trigonal AlAsGa₂N₂ (No. 156) was studied in DFT (PBEsol), where its bulk resistivity at room temperature equals 62.4 μΩ·cm.